Calculations on AsFe₂S₂Sb (010) (space group Pc) (11.6 Å thick) with MACE-MPA-0 (machine-learned potential) yield a surface energy of 0.80 J/m2.

Calculations on the (110) surface of CoCuAl2 (space group P4/mmm) (12.2 Å film) with PBE yield a work function of 4.70 eV.

With SCAN, we obtain for C₆Ge₃Si₂Sn (space group Cm) a hole mass (harmonic mean over directions) of 0.412 m_e.

With PBE, we obtain for AlCdInO₄ (space group R3m) a density of 5.939 g/cm³, a mean distance to the nearest neighbour of 2.018 Å and a mean distance from Cd to its 4 nearest neighbours of 2.182 Å.

Calculations on hcp technetium (101̄0) (space group P6₃/mmc) (9.4 Å thick) with PBE yield a density of states within about 0.2 eV of the Fermi level of 1.080 states/eV per atom.

Calculations on α-potassium tetrahydroborate (110) (space group F4̄3m) (11.9 Å thick) with HSE06+D3(BJ) yield an electron affinity of 1.01 eV.

With revTPSS, we obtain for the (110) surface of zinc-blende InP (space group F-43m) (6.3 Å film) (remark: doubtful: it includes the strain energy of another functional's geometry) a surface energy of 0.63 J/m2. When it is measured, the surface energy is 0.86 J/m² ((110) face, fracture surface energy).

With HSE06@PBE, we obtain for ordered Na₀.₅Li₀.₅Ta₀.₅Nb₀.₅O₃ (space group R3) a calculated band gap of 6.18 eV.